{"compound": "BiSbTe3", "space_group": "P2/m", "method": "AMSET without the carriers' screening of phonons (r²SCAN's bands fitted to HSE06's, with spin-orbit coupling)", "Seebeck coefficient calculated with AMSET at 900 K and an electron concentration of 10¹⁹ cm⁻³ [μV K⁻¹]": -63, "polar optical phonon scattering rate of electrons in the pure crystal at 900 K [per ps]": 81.8, "Fröhlich scattering fraction for electrons in the impurity-free crystal at 900 K [%]": 84, "σ (AMSET, ne = 10¹⁹ cm⁻³, T = 900 K) [S/cm]": 499}
{"compound": "HfVMo", "space_group": "Imma", "method": "r²SCAN, intrinsic part, bands filled at 300 K", "r2SCAN spin Hall conductivity with spin polarization parallel to the spin current [ħ/e S/cm]": 247, "spin-Hall conductivity (SHC) at the r²SCAN level [ħ/e S/cm]": 177}
{"compound": "tetradymite (Bi2Te2S)", "space_group": "R-3m", "method": "Boltzmann equation in r²SCAN+D4", "coherence fraction κC/(κP + κC) at room temperature from r2SCAN BTE calculations [%]": 5.90, "direction-averaged lattice contribution to the thermal conductivity at room temperature from Boltzmann transport theory at the r2SCAN level [W m⁻¹ K⁻¹]": 1.94, "mean fractional phonon linewidth at room temperature from r²SCAN Boltzmann transport calculations [%]": 3.18, "300 K lattice thermal conductivity (LTC) in the lowest-κ direction from r2SCAN Boltzmann transport calculations [W m⁻¹ K⁻¹]": 0.70, "r2SCAN Boltzmann-transport lattice thermal conductivity anisotropy (highest/lowest direction) at room temperature": 3.69}
{"compound": "RbLuO2", "space_group": "R-3m", "method": "HSE06", "εs": 14.3}
{"compound": "Hf2AlN MAX phase", "method": "r²SCAN+rVV10", "B0 [GPa]": 169}
{"compound": "Na12LiTl6", "space_group": "R-3", "method": "r²SCAN+rVV10", "density ρ [g cm⁻³]": 4.70, "formation energy with respect to competing phases [meV per atom]": 22, "cohesive energy per atom [eV atom⁻¹]": 1.66, "DOS(EF) [per eV per atom]": 0.49}
{"compound": "Pd2Al", "space_group": "Pnma", "method": "r2SCAN", "computed bandgap [eV]": 0.00}
{"compound": "Sr3Cu4Ge4 (013)", "space_group": "Immm", "method": "r2SCAN", "surface energy [J m⁻²]": 0.96}
{"compound": "RbGe3As3", "space_group": "Pnma", "system": "temperature: 300, mass of: Rb, mass: 39.1", "method": "Boltzmann equation in r²SCAN+rVV10, with Rb's mass set to 39.1", "wave-like tunneling fraction of the lattice thermal conductivity at room temperature from the Boltzmann transport equation in r2SCAN with the mass of one element altered [%]": 3.51, "Γ_4ph/Γ_total of heat-carrying phonons at room temperature (r2SCAN, BTE, mass of one element changed) [%]": 8.8, "phonon MFP at 50% κL accumulation at room temperature from the r2SCAN BTE with the atomic mass of one element modified [nm]": 22.0, "lattice thermal conductivity along the a axis at room temperature from the Boltzmann transport equation in r2SCAN with the atomic mass of one element changed [W m⁻¹ K⁻¹]": 1.42, "κL along b at room temperature (r2SCAN, phonon BTE, modified mass for one element) [W m⁻¹ K⁻¹]": 6.43, "κL along c at room temperature (r2SCAN BTE, mass of one atomic species changed) [W m⁻¹ K⁻¹]": 0.49}
{"compound": "RbIn2As2", "space_group": "C2/m", "system": "(20-1) surface", "method": "r²SCAN+rVV10", "surface energy [J m⁻²]": 0.41}
{"compound": "Zr2ZnN", "space_group": "Cmcm", "method": "r²SCAN, from the optical spectrum", "free-carrier plasma energy [eV]": 3.16}
{"compound": "VW2MnB4", "space_group": "Pmm2", "method": "r2SCAN", "largest atom-resolved magnetic moment [Bohr magnetons]": 2.57, "spontaneous magnetization [T]": 0.41, "absolute DOS spin polarization at EF [%]": 8, "min(E_non-FM) − EFM [meV per magnetic atom]": 6}
{"compound": "TiGeTe4", "space_group": "Cmc21", "system": "(041) surface", "method": "r²SCAN+rVV10", "surface energy [J m⁻²]": 0.27}
{"compound": "Pr2Rh2Cu", "space_group": "C2/c", "method": "r2SCAN", "density ρ [g cm⁻³]": 8.75, "formation energy with respect to competing phases [meV per atom]": 28, "DOS(EF) [per eV per atom]": 0.50}
{"compound": "Cu3AsSe4", "space_group": "I-42m", "method": "r2SCAN", "r2SCAN resistivity of a square wire of width 8 nm at room temperature, including any spin-orbit correction [μΩ·cm]": 126.0, "Drude relaxation time at room temperature (r2SCAN, with any spin-orbit correction) [fs]": 20.0, "phonon-limited resistivity at 77 K from the Ziman formula (r2SCAN, including any spin-orbit correction) [μΩ·cm]": 13.03, "bare plasma frequency from the r2SCAN functional, after any correction for spin-orbit effects [eV]": 1.87, "r2SCAN phonon-limited temperature coefficient of resistivity α at room temperature with any correction for spin-orbit coupling [% per K]": 0.352, "resistivity anisotropy ρ_max/ρ_min (r2SCAN, with any spin-orbit correction)": 1.23}
{"compound": "ScRuP", "space_group": "P-62m", "method": "r2SCAN", "density ρ [g cm⁻³]": 6.58, "formation energy with respect to competing phases [meV per atom]": -162, "cohesive energy per atom [eV atom⁻¹]": 5.86, "DOS(EF) [per eV per atom]": 0.30}
{"compound": "SrGa3Ge", "space_group": "I4mm", "method": "anisotropic Eliashberg theory in r²SCAN", "Tc (anisotropic Eliashberg, r2SCAN, any SOC correction included) [K]": 0.7}
{"compound": "PaZr", "space_group": "Pmmn", "method": "Ziman's formula (on r²SCAN's electron-phonon coupling, with PBEsol's spin-orbit correction)", "r2SCAN phonon-limited temperature coefficient of resistivity α at room temperature with any correction for spin-orbit coupling [% per K]": 0.348}
{"compound": "Nd2Hg5", "space_group": "Ibam", "method": "r2SCAN", "median-to-maximum ratio of the plasma frequencies along the three principal axes": 0.98, "planar-surface αs [%]": 38, "visible light transmittance of a film 10 nm thick [%]": 24, "localized surface plasmon resonance quality factor −ε1/ε2 at 633 nm": 0.33, "spectral reflectance at 633 nm [%]": 61, "difference in reflectivity between polarization directions at a wavelength of 633 nm [points]": 7}
{"compound": "Li4Cr5Ti3O16", "space_group": "Cm", "method": "r²SCAN+U", "percentage of the positive CTE contribution offset by negative-Grüneisen modes at room temperature (r2SCAN+U) [%]": 0.00, "r2SCAN+U full-QHA orientation-averaged linear expansion coefficient αL(300 K) [ppm/°C]": 9.5}
{"compound": "rutile-type MnF2", "expt.": "shear modulus = 31.65 GPa (rutile, 300 K, Hill average of single-crystal constants, pulse ultrasonic)", "method": "r2SCAN", "shear modulus [GPa]": 29, "Young's modulus [GPa]": 79}
{"compound": "HfSnO4", "space_group": "Cmmm", "method": "r2SCAN", "heat of formation [eV atom⁻¹]": -2.81}
{"compound": "SnTa3S6 (0001)", "space_group": "P63/mcm", "method": "r2SCAN", "surface energy [J m⁻²]": 0.17}
{"compound": "MgTiIn2 (211)", "space_group": "P4/mmm", "method": "PBEsol", "electron work function [eV]": 3.95}
{"compound": "UNi4Pt (331)", "space_group": "F-43m", "method": "r2SCAN", "surface energy [J m⁻²]": 2.29}
{"compound": "Y2SbSe", "space_group": "Pmmn", "method": "anisotropic Eliashberg theory in r²SCAN", "superconducting transition temperature from anisotropic Eliashberg theory with the r2SCAN functional [K]": 0.3}
{"compound": "Mg3ZnTe4", "space_group": "P-43m", "system": "temperature: 300", "method": "Boltzmann equation in PET-MAD, on a structure that the potential relaxed and DFT didn't", "average phonon thermal conductivity at room temperature from Boltzmann transport with an ML potential [W m⁻¹ K⁻¹]": 12.82, "κph at room temperature along the most thermally conductive direction, from the BTE using a machine learning potential (MLP) [W m⁻¹ K⁻¹]": 12.82, "phonon thermal conductivity κph in the direction where it is lowest, from the Boltzmann equation with an ML potential at room temperature [W m⁻¹ K⁻¹]": 12.82, "max/min LTC anisotropy at room temperature (MLIP-BTE)": 1.00, "average lattice thermal conductivity without isotope scattering at room temperature from the Boltzmann transport equation with a machine-learned interatomic potential [W m⁻¹ K⁻¹]": 13.39, "coherence fraction κC/κL at room temperature (MLIP, BTE) [%]": 1.13}
{"compound": "NaAg2GaF6 (011)", "space_group": "P21/c", "method": "r2SCAN", "surface energy [J m⁻²]": 0.51}
{"compound": "TaNbO4", "space_group": "C2/m", "method": "AMSET without the carriers' screening of phonons (r²SCAN's bands fitted to HSE06's, with spin-orbit coupling)", "μh (AMSET, 600 K) [cm² V⁻¹ s⁻¹]": 2, "peak thermoelectric power factor (PF) for holes calculated with AMSET at 600 K [μW/(cm K²)]": 3.3, "thermoelectric power from AMSET for 10¹⁹ holes/cm³ at 600 K [μV K⁻¹]": 527, "peak p-type ZT at 600 K with an assumed lattice thermal conductivity": 0.19, "AMSET-calculated p-type mobility at 600 K along the axis with the second-highest mobility [cm² V⁻¹ s⁻¹]": 2, "inverse hole lifetime due to polar phonons in the impurity-free crystal at 600 K [per ps]": 212.6}
{"compound": "Cu2HgSnSe2S2", "space_group": "C2", "method": "HSE06 with spin-orbit coupling", "VBM k-linear spin-splitting strength (HSE06+SOC) [eV Å]": 0.60, "coefficient of the k-linear term in the conduction-band-edge spin splitting calculated with HSE06 [eV Å]": 0.28, "overall uniaxial spin fraction at the conduction band minimum in HSE06 [%]": 68, "difference between the minimum direct gap and the fundamental gap (HSE06+SOC) [eV]": 0.01, "overall uniaxial spin fraction at the valence band maximum in HSE06 [%]": 97, "valley splitting energy at the top of the valence band with the HSE06 hybrid functional [meV]": 0.000}
{"compound": "Sc6SeS5", "space_group": "C2/m", "method": "r2SCAN", "shear modulus [GPa]": 57, "Young's modulus [GPa]": 143}
{"compound": "monoclinic ZrO2", "space_group": "P21/c", "expt.": "formation enthalpy = -259 kcal/mol, or -3.74 eV/atom (monoclinic, 298 K)", "method": "r2SCAN", "heat of formation [eV atom⁻¹]": -3.74}